First-principles data

* amorphous InGaZnO4, O atom (bonded to 1 In, 2 Ga and 1 Zn; to 2 Ga and 1 Zn without the defect; 3.69 Å from the defect) at interstitial H (charge -1; as H on metal; nearest metals In at 1.7 Å, Ga at 1.9 Å, Ga at 2.9 Å, In at 3.4 Å and In at 3.5 Å): HSE06 on r²SCAN geometries (remark: such values missed their lab check; a learned potential made the glass; usually not the lowest form at this charge) quadrupole coupling C_Q of ¹⁷O 1.46 MHz
* amorphous In2O3, O atom (bonded to 4 In at 2.14 to 2.51 Å), defect-free, quenched sample 2: r²SCAN with semicore states (remark: such values missed their lab check; a learned potential made the glass) quadrupole coupling C_Q of ¹⁷O 3.10 MHz
* amorphous InGaZnO_x (In/Ga/Zn molar ratio 4/2/3), O atom (bonded to 2 In and 2 Zn; 3.33 Å from the defect) at an O vacancy (charge 0; the missing O was bonded to 2 In and 2 Zn; nearest metals In at 1.7 Å, In at 2.2 Å, Zn at 2.2 Å, Zn at 2.6 Å and In at 3.4 Å): DFT-r2SCAN (remark: such values missed their lab check; a learned potential made the glass; the sign means little, as η is near 1) quadrupole coupling C_Q of ¹⁷O -0.59 MHz, field-gradient asymmetry η 0.91
* In-Ga-O in the amorphous phase (In:Ga at. ratio 3:1), O atom (bonded to 2 In and 2 Ga at 1.91 to 2.27 Å), defect-free, melt-quenched sample 1: r²SCAN with semicore states (remark: such values missed their lab check; a learned potential made the glass) quadrupole coupling C_Q of ¹⁷O -2.16 MHz
* amorphous In-Ga-Zn oxide (In:Ga:Zn = 1:3:2), O atom (bonded to 1 In, 1 Ga and 2 Zn; 2.79 Å from the defect) at an O vacancy holding one H (charge -1; as H on metal; the missing O was bonded to 1 In, 1 Ga and 1 Zn; nearest metals Zn at 1.5 Å, Ga at 1.6 Å, In at 2.4 Å, Ga at 3.1 Å and Zn at 3.3 Å): LAK on r²SCAN geometries (remark: such values missed their lab check; a learned potential made the glass; the structure isn't a minimum in HSE06; metals trap two of the electrons, and in HSE06 such forms are almost never as stable as charge +1) quadrupole coupling C_Q of ¹⁷O 1.51 MHz
* amorphous InGaZnO_x (In/Ga/Zn molar ratio 10/1/1), O atom (bonded to 4 In at 2.07 to 2.41 Å), defect-free, melt-quenched sample 3: DFT-r2SCAN (remark: such values missed their lab check; a learned potential made the glass) quadrupole coupling C_Q of ¹⁷O 3.73 MHz, field-gradient asymmetry η 0.46
* amorphous Ga-Zn oxide (Ga:Zn = 1:2), O atom (bonded to 1 Ga and 3 Zn at 1.87 to 2.47 Å), defect-free, quenched sample 2: LAK on r²SCAN geometries (remark: such values missed their lab check; a learned potential made the glass) quadrupole coupling C_Q of ¹⁷O -3.40 MHz
* amorphous InGaZnO_x (In/Ga/Zn molar ratio 2/1/2), O atom (bonded to 3 In and 1 Ga; 2.62 Å from the defect) at interstitial H (charge -1; as H on metal; nearest metals In at 1.9 Å, In at 2.0 Å, Zn at 3.1 Å, Zn at 3.2 Å and In at 3.3 Å): DFT-r2SCAN (remark: such values missed their lab check; a learned potential made the glass; the structure isn't a minimum in HSE06; usually not the lowest form at this charge) quadrupole coupling C_Q of ¹⁷O 1.62 MHz, field-gradient asymmetry η 0.61
* amorphous InGaZnO_x (In/Ga/Zn molar ratio 5/1/6), O atom (bonded to 2 In and 2 Zn; 3.11 Å from the defect) at interstitial H (charge +1; as a hydroxyl; nearest metals Zn at 2.4 Å, Zn at 2.6 Å, In at 2.7 Å, In at 2.9 Å and Zn at 3.0 Å): HSE06 on r²SCAN geometries (remark: such values missed their lab check; a learned potential made the glass) quadrupole coupling C_Q of ¹⁷O -2.69 MHz
* In-Ga-O in the amorphous phase (In:Ga at. ratio 1:5), O atom (bonded to 1 In and 2 Ga; 2.49 Å from the defect) at an O vacancy holding two H (charge 0; as two H on metals; the missing O was bonded to 1 In and 3 Ga; nearest metals Ga at 2.1 Å, Ga at 2.1 Å, In at 2.3 Å, Ga at 2.8 Å and In at 3.5 Å): DFT-r2SCAN (remark: such values missed their lab check; a learned potential made the glass) quadrupole coupling C_Q of ¹⁷O 3.54 MHz, field-gradient asymmetry η 0.74
* amorphous In-Ga-Zn oxide (In:Ga:Zn = 1:3:6), O atom (neighbours Zn at 1.88 Å (which has 4 O), Zn at 1.99 Å (4 O), Zn at 2.03 Å (4 O), Zn at 2.09 Å (4 O); 3.8 Å from the defect) at an O vacancy (charge 0; the missing O was bonded to 2 Ga and 2 Zn; nearest metals Ga at 1.4 Å, Ga at 1.6 Å, Zn at 2.1 Å, Zn at 2.5 Å and Zn at 3.3 Å): DFT-r2SCAN (remark: such values missed their lab check; a learned potential made the glass) quadrupole coupling C_Q of ¹⁷O 2.11 MHz, field-gradient asymmetry η 0.59
* amorphous InGaZnO_x (In/Ga/Zn molar ratio 5/1/3), O atom (bonded to 4 In; 3.50 Å from the defect) at an O vacancy (charge +2; the missing O was bonded to 4 In; nearest metals In at 2.1 Å, In at 2.4 Å, In at 2.5 Å, In at 2.6 Å and Zn at 3.7 Å): LAK on r²SCAN geometries (remark: such values missed their lab check; a learned potential made the glass) quadrupole coupling C_Q of ¹⁷O -0.63 MHz
* amorphous InGaZnO_x (In/Ga/Zn molar ratio 1/1/4), O atom (bonded to 1 In and 2 Zn; to 2 In and 2 Zn without the defect; 2.49 Å from the defect) at an O vacancy holding one H (charge -1; as H on metal; the missing O was bonded to 1 Ga and 2 Zn; nearest metals Ga at 1.9 Å, Zn at 2.0 Å, Zn at 2.5 Å, Zn at 3.5 Å and Zn at 3.6 Å): DFT-r2SCAN (remark: such values missed their lab check; a learned potential made the glass; metals trap two of the electrons, and in HSE06 such forms are almost never as stable as charge +1; includes a lasting rearrangement of the glass) quadrupole coupling C_Q of ¹⁷O 4.61 MHz, field-gradient asymmetry η 0.40
* amorphous InGaZnO_x (In/Ga/Zn molar ratio 3/2/1), O atom (bonded to 2 Ga and 1 Zn; 2.97 Å from the defect) at interstitial H (charge +1; as a hydroxyl; nearest metals In at 2.6 Å, Ga at 2.6 Å, In at 2.8 Å, In at 3.1 Å and In at 3.1 Å): HSE06 on r²SCAN geometries (remark: such values missed their lab check; a learned potential made the glass; includes a lasting rearrangement of the glass) quadrupole coupling C_Q of ¹⁷O 4.60 MHz
* amorphous InGaZnO_x (In/Ga/Zn molar ratio 1/2/1), O atom (bonded to 1 Ga and 2 Zn; 2.93 Å from the defect) at interstitial H (charge -1; as H on metal; nearest metals Zn at 1.7 Å, Ga at 1.9 Å, Ga at 2.5 Å, Ga at 2.8 Å and Zn at 3.1 Å): LAK on r²SCAN geometries (remark: such values missed their lab check; a learned potential made the glass; usually not the lowest form at this charge; includes a lasting rearrangement of the glass) quadrupole coupling C_Q of ¹⁷O 4.73 MHz
* amorphous In-Ga-Zn oxide (In:Ga:Zn = 2:1:1), O atom (bonded to 2 Ga and 1 Zn at 1.84 to 2.02 Å), defect-free, quenched sample 4: LAK on r²SCAN geometries (remark: such values missed their lab check; a learned potential made the glass) quadrupole coupling C_Q of ¹⁷O 4.89 MHz
* amorphous In-Ga-Zn oxide (In:Ga:Zn = 2:3:1), O atom (bonded to 1 In, 1 Ga and 1 Zn; 3.82 Å from the defect) at an O vacancy (charge +2; the missing O was bonded to 2 Ga and 1 Zn; nearest metals Zn at 1.6 Å, Ga at 2.4 Å, Ga at 2.7 Å, Zn at 3.5 Å and Ga at 3.5 Å): HSE06 on r²SCAN geometries (remark: such values missed their lab check; a learned potential made the glass) quadrupole coupling C_Q of ¹⁷O 4.00 MHz
* In-Zn-O in the amorphous phase (In:Zn at. ratio 1:3), O atom (bonded to 1 In and 3 Zn; 2.46 Å from the defect) at an O vacancy holding two H (charge 0; as two H on metals; the missing O was bonded to 3 In and 1 Zn; nearest metals In at 2.1 Å, Zn at 2.1 Å, In at 2.2 Å, In at 2.6 Å and Zn at 2.9 Å): LAK on r²SCAN geometries (remark: such values missed their lab check; a learned potential made the glass) quadrupole coupling C_Q of ¹⁷O 1.65 MHz
* amorphous InGaZnO_x (In/Ga/Zn molar ratio 4/1/1), O atom (bonded to 2 In, 1 Ga and 1 Zn; 2.36 Å from the defect) at interstitial H (charge -1; as H on metal; nearest metals In at 1.8 Å, In at 2.1 Å, Zn at 2.2 Å, Zn at 2.8 Å and Ga at 3.0 Å): DFT-r2SCAN (remark: such values missed their lab check; a learned potential made the glass; the structure isn't a minimum in HSE06; usually not the lowest form at this charge) quadrupole coupling C_Q of ¹⁷O -1.97 MHz, field-gradient asymmetry η 0.59
* amorphous InGaZnO_x (In/Ga/Zn molar ratio 2/1/3), O atom (bonded to 2 In and 1 Ga at 1.82 to 2.17 Å), defect-free, melt-quenched sample 2: DFT-r2SCAN (remark: such values missed their lab check; a learned potential made the glass) quadrupole coupling C_Q of ¹⁷O 4.69 MHz, field-gradient asymmetry η 0.71
* In-Ga-O in the amorphous phase (In:Ga at. ratio 1:1), O atom (of a hydroxyl; neighbours In at 2.18 Å (which has 6 O), In at 2.22 Å (6 O), In at 2.38 Å (7 O); H at 0.980 Å; 0.98 Å from the defect) at interstitial H (charge +1; as a hydroxyl; nearest metals In at 2.6 Å, In at 2.7 Å, In at 2.7 Å, In at 3.0 Å and Ga at 3.0 Å): HSE06 on r²SCAN geometries (remark: such values missed their lab check; a learned potential made the glass; includes a lasting rearrangement of the glass) quadrupole coupling C_Q of ¹⁷O -5.38 MHz, field-gradient asymmetry η 0.27
* amorphous InGaZnO_x (In/Ga/Zn molar ratio 3/1/2), O atom (bonded to 3 In and 1 Zn at 1.92 to 2.28 Å), defect-free, melt-quenched sample 1: DFT-r2SCAN (remark: such values missed their lab check; a learned potential made the glass) quadrupole coupling C_Q of ¹⁷O -1.71 MHz, field-gradient asymmetry η 0.51
* amorphous InGaZnO_x (In/Ga/Zn molar ratio 3/1/1), O atom (bonded to 2 In and 1 Ga at 1.84 to 2.16 Å), defect-free, melt-quenched sample 4: LAK on r²SCAN geometries (remark: such values missed their lab check; a learned potential made the glass) quadrupole coupling C_Q of ¹⁷O 4.44 MHz
* amorphous InGaZnO_x (In/Ga/Zn molar ratio 2/2/1), O atom (bonded to 2 In and 1 Ga at 1.83 to 2.12 Å), defect-free, melt-quenched sample 3: LAK on r²SCAN geometries (remark: such values missed their lab check; a learned potential made the glass) quadrupole coupling C_Q of ¹⁷O 3.64 MHz